{"compound": "α-PdCl2(110)", "system": "top Pd atom (originally bonded to 4 Cl) carrying 1 Br (the surface has 1 Cl fewer), 1.55 nm² cell", "method": "r²SCAN+rVV10", "Pd Bader charge [e]": 0.64, "outward relaxation of the Pd atom [angstrom]": 0.04, "minimum bond length of the Pd atom to the surface [angstrom]": 2.31, "CN of Pd to the surface (remaining bonds, excluding ligands)": 3}
{"compound": "MgZn7Se8", "space_group": "#216", "system": "Pd-on-Zn substitution (PdZn), ordered-alloy cell, site 4b, Se coordination number 4, mean interatomic distance to these Se atoms 2.47 Å", "method": "r2SCAN", "Bader charge on Pd for defect charge state q = 0 [e]": 0.31, "Bader charge on Pd for defect charge state q = -1 [e]": 0.15}